Crystal, Case, Theory, Remark, "Difference of the Sb 3d binding energy from that of gaseous SbH3 (the solid's counted from the valence band maximum of Si, and the gas's from the vacuum level) [eV]"
SiO2 on Si(001), added Sb atom (bonded to 3 O at 1.92 to 1.98 Å; 3.0 Å into the amorphous SiO2 from the interface) at a Si dangling bond (backed by three O) with Sb in place of the Si (charge 0; 3.0 Å into the amorphous SiO2 from the interface) in a stack, r²SCAN ΔSCF on HSE06 geometries, atoms' shifts narrowly missed their lab check; one small model of the interface; a final state kept from drawing electrons into an empty level, -4.70